Simulation summary

MACE-MPA-0 (machine-learned potential) predicts that Sc4SbS3 (space group I4/mmm, no. 139) has a lowest zone-center optical phonon frequency (negative if imaginary) of 54.75 cm-1.

r2SCAN+rVV10 gives C10H8Br2F2Sb2Ni (space group P-1, no. 2) (remark: doubtful: it includes the strain energy of another functional's geometry) a heat of formation of -0.07 eV per atom.

DFT-PBEsol predicts that Zn3MgSTe3 (space group Amm2, no. 38) (+2% uniaxial deformation along [100]) has a hole conductivity effective mass (directional harmonic mean) of 0.298 m₀, an energy relative to the unstrained structure of 1.717 meV per atom and a uniaxial tensile stress (negative in compression) of 1.063 GPa.

DFT-r2SCAN gives Rh6Sc2B (space group Fm-3m, no. 225) a lattice constant a of 7.977 Å, a mass density of 9.398 g/cm^3 and a mean NN distance of 2.230 Å.

DFT-r2SCAN gives HfGe (space group P6_3/mmc, no. 194) an electronic density of states near the Fermi level (within about 0.2 eV) of 0.317 states/eV per atom and a mean Fermi velocity ⟨v_F⟩ of 5.252 10⁵ m/s.

MACE-MPA-0 (machine-learned potential) predicts that IrCe4SeS2 (space group P2/m, no. 10) has a bulk elastic modulus of 60 GPa.

DFT (LDA) gives TiO2 (space group P41212) (remark: doubtful) a hole conductivity effective mass (directional harmonic mean) of 1.263 m₀. Experimentally, TiO2 (anatase, I41/amd) has a hole mass of 0.8 m_e.

DFT-r2SCAN predicts that Co2RhMgC (space group P4/mmm, no. 123) (+1.5% (001) biaxial strain) (remark: doubtful) has a volume per atom of 11.9 A^3/atom.

PET-OMat-S (machine-learned potential) predicts that RbTiBr3 (space group P63/mmc) (-2.4% biaxial strain in the (11-20) plane) has a volume per atom of 30.7 A^3/atom.

DFT (LDA) gives ZnPt4Fe (space group P4/mmm, no. 123) an electronic density of states near the Fermi level (within about 0.2 eV) of 0.670 states/eV per atom, a spin polarization near the Fermi level of -5.70 % and a largest single-site spin moment (m_max) of 2.828 μ_B.

mBEEF predicts that VW3Se6Te2 (space group P-6m2) has a magnetic moment per atom of 0.08 μB per atom.

PET-OMat-S+D3(BJ) (machine-learned potential) predicts that ZnCdSe2 (space group P3m1, no. 156) ((0001) biaxial strain, ε_∥ = -3.6%, ε_⊥ = 0) has a lowest zone-center optical phonon frequency (negative if imaginary) of 27.53 cm-1.